LDA predicts that BaRh2O6 (P-31m) (remark: without LO-TO splitting) has a maximum zone-center phonon frequency (no LO-TO splitting) of 670 cm^-1. r2SCAN+rVV10 gives CdPb2As2 (R-3m) (on the lattice of CdSn2As2) (remark: without LO-TO splitting) a maximum zone-center phonon frequency (no LO-TO splitting) of 182 cm^-1. PET-OMAD-S (machine-learned potential) predicts that Pb6CdSe7 (I4/mmm) (remark: without LO-TO splitting) has a maximum zone-center phonon frequency (no LO-TO splitting) of 165 cm^-1. r2SCAN+D3(BJ) predicts that TaPt2SSe5 (P3m1) (-0.8% biaxial strain in the (0001) plane) (remark: without LO-TO splitting) has a maximum zone-center phonon frequency (no LO-TO splitting) of 330 cm^-1.